Calculated properties

When a surface O atom (bonded to 2 Hf, and to Si of the adsorbate; 1.3 Å below the adsorbate-free surface's top heavy atom) beside intact adsorbed SiMe2Cl2 on a-HfO2 with OH coverage of 6.7 nm⁻² (coverage 0.84 × 10¹⁴ cm⁻²) is calculated with PBEsol ΔSCF on r2SCAN+rVV10 geometries (remark: its lab check passed, but had no case like this; one small patch, and a learned potential made the glass; at best metastable, as a reacted form is lower; a bond of the surface opens), the O 1s core-level binding energy (CLBE, from the surface's pre-adsorption vacuum level, aligned to one measured peak) is 535.79 eV and the O 1s BE shift from the substrate signal is 1.27 eV.
When a surface O atom (bonded to Si, and to Sr of the adsorbate; 0.3 Å below the adsorbate-free surface's top heavy atom) beside reacted Sr(C5Me5)2 (split into C10H15Sr (on O) and C10H16 (with H from the slab, with no bond to the surface)) on α-cristobalite SiO2(101) with 4.9 single silanols per nm² (coverage 0.61 per nm²) is calculated with r2SCAN ΔSCF on r2SCAN+rVV10 geometries (remark: its lab check passed, but had no case like this; other products may be lower), the O 1s core-level binding energy (CLBE, from the surface's pre-adsorption vacuum level, aligned to one measured peak) is 535.06 eV, the O 1s BE shift from the substrate signal is -2.91 eV, the O 1s core-level shift excluding final-state screening, relative to the same line of the substrate is -2.29 eV and the final-state contribution to the O 1s core-level shift relative to the substrate peak is -0.62 eV.